Calculated properties

Task: estimate the PBEsol ΔSCF on r2SCAN+rVV10 geometries result for a surface Hf atom (bonded to 6 O, and to N of the adsorbate; 0.8 Å below the adsorbate-free surface's top heavy atom; one of 2 alike) beside intact adsorbed Hf(NMe2)4 on bare monoclinic HfO2(-111) (coverage 0.76 per nm²) (remark: its lab check passed, but had no case like this; less sure for a transition metal in a compound).
Answer: core-level Hf 4f7/2 binding-energy shift (relative to the substrate's own line) -0.23 eV